Formula & Space group & Case & Method & Result \\
\hline
zirconium germanate & Cmmm & under biaxial strain of -1.5% in the (010) plane & HSE06 & calculated smallest valence-to-conduction band gap at the same k-point 3.259 eV \\
Zn3Ni2Sr & P6/mmm & - & r2SCAN & unit-cell edge length a 5.435 Å; cell parameter along the c axis 3.844 Å; volumetric mass density 6.774 g/cc; ⟨d_NN⟩ 2.590 Å \\